Computed values

Compound & System & Method & Smallest distance between an nickel atom and any aluminum atom [Å] & Grain boundary expansion relative to the clean boundary, measured along the boundary normal [Å] \\
\hline
Ni substituting for Sc at the Σ3 (112)[1-10] symmetric tilt grain boundary in L12 Al3Sc & 1.22 solute atoms per nm² & r2SCAN meta-GGA & 2.43 & -0.17 \\